compound & symmetry & experimental value & functional & result \\
\hline
quartz-type boron arsenate & #152 & - & DFT (r2SCAN) & electronic permittivity 3.07; lowest optical vibration at Γ 87 cm⁻¹; highest vibration at Γ, with the longitudinal shift 1130 cm⁻¹ \\
B$_{16}$Ca$_{7}$O$_{48}$PbZr$_{8}$ & #148 & - & PBE0 & electronic permittivity 3.20 \\
HfSnO3 & Pbam & - & hybrid DFT (HSE06) & electronic permittivity 5.15; lowest optical vibration at Γ 35 cm⁻¹; highest vibration at Γ, with the longitudinal shift 802 cm⁻¹ \\
λ-lanthanum borate & - & - & hybrid DFT (HSE06) & electronic permittivity 3.39; lowest optical vibration at Γ 99 cm⁻¹; highest vibration at Γ, with the longitudinal shift 1420 cm⁻¹ \\
CaY2O4 & Pnma & - & DFT (r2SCAN) & electronic permittivity 3.92; lowest optical vibration at Γ 63 cm⁻¹; highest vibration at Γ, with the longitudinal shift 660 cm⁻¹ \\
thortveitite (scandium disilicate) & #12 & - & DFT (r2SCAN) & electronic permittivity 3.33; lowest optical vibration at Γ 139 cm⁻¹; highest vibration at Γ, with the longitudinal shift 1226 cm⁻¹ \\
monoclinic gallium(III) oxide & - & electronic permittivity = 3.57 (β) & hybrid DFT (HSE06) & electronic permittivity 3.58; lowest optical vibration at Γ 112 cm⁻¹; highest vibration at Γ, with the longitudinal shift 800 cm⁻¹ \\
O$_{4}$SnZr & #13 & - & DFT (r2SCAN) & electronic permittivity 4.38; lowest optical vibration at Γ 135 cm⁻¹; highest vibration at Γ, with the longitudinal shift 753 cm⁻¹; mean frequency of the polar vibrations 256 cm⁻¹ \\
BiVO4 & Pbcn & - & hybrid DFT (HSE06) & electronic permittivity 5.02; lowest optical vibration at Γ -12 cm⁻¹; highest vibration at Γ, with the longitudinal shift 956 cm⁻¹ \\
ZnMoO4 & P-1 & - & DFT (r2SCAN) & electronic permittivity 3.55; lowest optical vibration at Γ 53 cm⁻¹; highest vibration at Γ, with the longitudinal shift 1004 cm⁻¹ \\
Ba$_{3}$O$_{9}$Sc$_{4}$ & #166 & - & DFT (r2SCAN) & electronic permittivity 4.33; lowest optical vibration at Γ -58 cm⁻¹; highest vibration at Γ, with the longitudinal shift 728 cm⁻¹ \\
HfMgN$_{2}$ & #141 & - & HSEsol & electronic permittivity 7.00; lowest optical vibration at Γ 139 cm⁻¹; highest vibration at Γ, with the longitudinal shift 746 cm⁻¹ \\
löllingite-type ruthenium diarsenide & - & - & DFT (r2SCAN) & electronic permittivity 19.58 \\
NaY(SeO4)2 & I-4 & - & DFT (r2SCAN) & electronic permittivity 3.24; lowest optical vibration at Γ 142 cm⁻¹; highest vibration at Γ, with the longitudinal shift 932 cm⁻¹ \\
LiNbO3-type magnesium metastannate & - & - & DFT (r2SCAN) & electronic permittivity 3.74; lowest optical vibration at Γ 195 cm⁻¹; highest vibration at Γ, with the longitudinal shift 728 cm⁻¹ \\